DFT results

GFN1-xTB (tight binding) gives ordered AgBr$_{0.75}$Cl$_{0.25}$ in Pm$\bar{3}$m, cubic an enthalpy of mixing ΔH$_{mix}$ from the Fm$\bar{3}$m end members AgCl and AgBr of -4.795 meV per atom.